First-principles data

Sn3SO6, two-dimensional crystal; LDA; electron effective mass 0.58 m_e
Al2YN3 (space group Cm); PBE; electron effective mass 0.27 m_e
ordered W0.5Mo0.5O3 (space group P4/n), -2% uniaxial deformation along [100]; PBEsol (remark: doubtful); electron effective mass 0.26 m_e
Zn5MgO6 (space group R3); PBE; electron effective mass 0.20 m_e